{"compound": "trigonal La2NbCrGe6", "space_group": "P-3m1", "method": "DFT (LDA)", "remark": "doubtful: it includes the strain energy of another functional's geometry", "energy relative to the composition-weighted average of LaCrGe3 and LaNbGe3 in their P63/mmc forms [meV atom⁻¹]": -1.147}
{"compound": "trigonal Cd3Se2Te (11-20)", "space_group": "P3m1", "system": "6.7 Å slab", "method": "HSE06@PBE", "calculated bandgap energy [eV]": 2.10}
{"compound": "GeSi5", "space_group": "Imm2", "system": "(010) surface, 17.4 Å film, hydrogen-capped", "method": "DFT (PBEsol)", "conduction band minimum below the vacuum level [eV]": 3.80}
{"compound": "trigonal VMo3N4", "space_group": "P-3m1", "system": "point defect B(i)×, 32-atom simulation cell, with respect to the elemental phases", "method": "DFT (PBEsol)", "energy of formation [eV]": 4.19}
{"compound": "orthorhombic In2PBr", "space_group": "Pmn21", "method": "DFT (PBEsol)", "B0 [GPa]": 28}
{"compound": "cubic FeCuIr4Se8", "space_group": "F-43m", "system": "point defect V(Se)× (next to 1 Cu and 3 Ir), 28-atom simulation cell, with respect to the elemental phases", "method": "DFT (PBE)", "remark": "not the ground state", "energy of formation [eV]": 2.70}
{"compound": "orthorhombic TiOBr", "space_group": "Pmmn", "system": "ultrathin sheet, thickness of 2 layers", "method": "DFT (r2SCAN)", "work function [eV]": 4.87}
{"compound": "Lu2AlGaB8", "space_group": "Amm2", "system": "(010) surface, 4.6 Å film", "method": "PET-OMAD-S (machine-learned potential)", "surface energy γ [J/m²]": 2.43}
{"compound": "α-quartz SiO2 (0001)", "system": "9.1 Å slab", "method": "DFT (r2SCAN)", "ionization potential [eV]": 8.70, "measured": "SiO2 (amorphous): ionisation energy 9.4 eV"}
{"compound": "rhombohedral CrZnTe2 (11-20)", "space_group": "R-3m", "system": "3.9 Å slab", "method": "DFT (PBEsol)", "remark": "not the ground state", "net magnetic moment μ [Bohr magnetons per atom]": 1.00}
{"compound": "monoclinic Cd6SSe2Te3", "space_group": "Cm", "method": "PET-OMAD-S (machine-learned potential)", "enthalpy of formation [eV atom⁻¹]": -0.46}
{"compound": "triclinic Sb4Se2STe3", "space_group": "P1", "method": "PBE+D3(BJ)", "cell parameter a [Å]": 4.124, "lattice constant b [Å]": 7.124, "cell parameter along the c axis [Å]": 10.03, "ρ [g/cm³]": 6.145, "average nearest-neighbor distance [Å]": 2.845, "mean separation ⟨d⟩ between sulfur and its 3 closest neighbors [Å]": 2.702}